r2SCAN+rVV10 predicts that an O atom (in C4H9O; bonded to C, and to Si of the surface) of reacted tBuOH (split into C4H9O (on Si) and H (on Ge)) on Si0.5Ge0.5(100)(2×1) surface with one hydrogen atom bonded to each end of every dimer (θ = 0.82 nm⁻²) (remark: one random arrangement of the alloy; other products may be lower) has a r(O-C) of 1.45 angstrom, an O–Si bond length to the surface of 1.64 angstrom and a height along the surface normal, measured from the adsorbate-free slab's topmost heavy atom of 1.5 angstrom.

r2SCAN+rVV10 gives an O atom (in C4FeO4; bonded to C; 3.8 Å above the adsorbate-free surface's top heavy atom; one of 2 alike) of the adsorbed product of the step Fe(CO)5 → Fe(CO)4* + CO on hydroxylated α-Al2O3 (0001) facet with bridge-bonded OH at a surface concentration of 15.3/nm² (θ = 0.73 nm⁻²) (remark: the product may have lower forms) a r(O-C) of 1.15 angstrom.

r2SCAN+rVV10 gives an O atom (in C5MoO5; bonded to C, and to 3 Ta of the surface; one of 3 alike) of the adsorbed product of the step Mo(CO)6 → Mo(CO)5* + CO* on adsorbate-free Ta(110) (θ = 0.81 nm⁻²) (remark: the product may have lower forms) a r(O-C) of 1.39 angstrom, a distance from O to the nearest surface Ta atom of 2.23 angstrom, a longest O–Ta bond length to the surface of 2.31 angstrom and a height along the surface normal, measured from the adsorbate-free slab's topmost heavy atom of 1.5 angstrom.

r2SCAN+rVV10 gives an O atom (bonded to C) of intact adsorbed CO on hydroxyl-covered monoclinic ZrO2(-111) with a bridging OH density of 4.5 × 10¹⁴ cm⁻² (θ = 0.75 nm⁻²) a r(O-C) of 1.12 angstrom and a height along the surface normal, measured from the adsorbate-free slab's topmost heavy atom of 1.9 angstrom.

r2SCAN+rVV10 gives an O atom (bonded to C, and to Cu of the surface) of intact adsorbed acetic acid on bare, unpassivated (111) Cu2O (θ = 0.81 nm⁻²) (remark: another termination may be more stable; the surface is metastable, as it has a lower form; includes a rearrangement of the slab) a r(O-C) of 1.25 angstrom, an O–Cu bond length to the surface of 1.85 angstrom and a height along the surface normal, measured from the adsorbate-free slab's topmost heavy atom of 1.3 angstrom.

r2SCAN+rVV10 gives an O atom (in CO; bonded to C; one of 2 alike) of the adsorbed product of the step Co(C5H5)(CO)* → Co(C5H5)* + CO* (earlier: CoCp(CO)2 dissociates at its bond to CO) on adsorbate-free Cu(111) (θ = 1.14 nm⁻²) (remark: may be in another magnetic state; the product may have lower forms) a r(O-C) of 1.17 angstrom and a height along the surface normal, measured from the adsorbate-free slab's topmost heavy atom of 2.6 angstrom.

r2SCAN+rVV10 predicts that an O atom (bonded to C, and to Si of the surface) of intact adsorbed acetic acid on clean Si(111)-(2×2) adatom–rest-atom surface (θ = 0.65 nm⁻²) (remark: the real surface's full reconstruction is left out; at best metastable, as a reacted form is lower; a bond of the surface opens) has a r(O-C) of 1.43 angstrom, an O–Si bond length to the surface of 1.66 angstrom and a height along the surface normal, measured from the adsorbate-free slab's topmost heavy atom of 1.0 angstrom.

r2SCAN+rVV10 gives an O atom (in C2H3O2; bonded to C, and to Ta of the surface) of reacted acetic acid (split into C2H3O2 (on Ta) and H (on O)) on amorphous Ta2O5 with 4.7 OH groups/nm² (θ = 0.79 nm⁻²) (remark: one small patch, and a learned potential made the glass; the surface is metastable, as it has a lower form; other products may be lower) a r(O-C) of 1.30 angstrom, an O–Ta bond length to the surface of 2.06 angstrom and a height along the surface normal, measured from the adsorbate-free slab's topmost heavy atom of -0.8 angstrom.